HfO2 [P42/nmc], vanadium dopant on a Hf site, 25% V-doped by GGA-PBEsol → calculated electronic gap between occupied and empty levels 0.000 eV